Simulation summary

compound; case; functional; quadrupole coupling eQVzz/h of ¹¹⁵In [MHz]; net spin on the atom (in its Voronoi cell) [electrons]
bixbyite In2O3; Mo replacing In, charge +2, spin 1/2, on the In site with 6 O at a mean 2.19 Å, about C2 symmetry, nucleus: In with 6 O at 2.10 to 2.44 Å, 3.44 Å from the atom with the most spin, mean of 2 alike; r2SCAN on HSE06 geometries; -88.0; 0.002